{"compound": "Pb2SO", "system": "2D form", "method": "WC", "remark": "doubtful: it includes the strain energy of another functional's geometry", "enthalpy of mixing from the two-dimensional end members PbO and PbS of the same structure type [meV/atom]": 276.0}
{"compound": "Pb4S3O", "system": "2D form", "method": "RPBE", "remark": "doubtful: the cell and its end members may not have kept one structure", "enthalpy of mixing from the two-dimensional end members PbO and PbS of the same structure type [meV/atom]": 92.71}
{"compound": "Pb4SO3", "system": "2D form", "method": "GGA-PBE", "remark": "doubtful: the cell and its end members may not have kept one structure", "enthalpy of mixing from the two-dimensional end members PbO and PbS of the same structure type [meV/atom]": 118.8}